DFT results

We ran PBE+D3(BJ) on SnGeSi2O8 [P1] and found that its conduction-band effective mass is 0.60 mₑ.
As measured, RbCl (Fm-3m) has an electron mass of 1.03 m_e (polaron mass, cyclotron resonance). When rock-salt RbCl is calculated with LAK, the conduction-band effective mass is 0.43 mₑ.
When Mg4Ti2SiGeO12 [R3] is calculated with RPBE, the conduction-band effective mass is 1.60 mₑ.
We ran LDA on GaAlSbAs [I2_12_12_1] and found that its conduction-band effective mass is 0.13 mₑ.
We ran optB88-vdW on Al6As5P [Cm] (remark: doubtful) and found that its conduction-band effective mass is 0.32 mₑ.
When BaSrHfTiO6 [Pmm2] is calculated with GGA-PBEsol, the conduction-band effective mass is 0.66 mₑ.
When TiGe2O6 [C2] is calculated with GGA-PBEsol, the conduction-band effective mass is 1.30 mₑ.
We ran r²SCAN on Cd2HgSSe2 [Imm2] and found that its conduction-band effective mass is 0.06 mₑ.
When Al4TeSSe2 [P3m1] is calculated with LDA, the conduction-band effective mass is 0.44 mₑ.
When HfSn3Se2S6 [C2/m] is calculated with PBE+D3(BJ), the conduction-band effective mass is 0.48 mₑ.
We ran r²SCAN on Zn6MoWN8 [Pm] and found that its conduction-band effective mass is 1.49 mₑ.
We ran GGA-PBEsol on Cs3Cu2AuZr3N6 [C222] (remark: doubtful: the gap is so narrow that the bands may be inverted) and found that its conduction-band effective mass is 0.26 mₑ.